First-principles data

A Fe_i center in cubic BN (space group F-43m) (net charge: -1, unpaired electrons: 1) was studied in DFT (PBEsol) (remark: from a small supercell, whose images affect the defect strongly; sensitive to a small gap between the defect's levels), where its Fe self-force constant along the softest principal axis equals 29.7 eV/Å², its on-site IFC of Fe (intermediate axis) equals 36.5 eV/Å² and its maximum principal value of the onsite force-constant tensor Φii of the iron atom equals 59.9 eV/Å².
Within r2SCAN meta-GGA, Fe on Si's site in 3C-SiC (space group F-43m) (charge +2, 2 unpaired electrons) is found to have an isotropic on-site force constant of Fe of 21.9 eV/Å².